Simulation summary

[r2SCAN meta-GGA] SnPb2CdTe4 (P2/m, no. 10): energy of mixing ΔE_mix (reference states: Pb3CdTe4 and Sn3CdTe4, both in space group Cmmm) = -1.535 meV/atom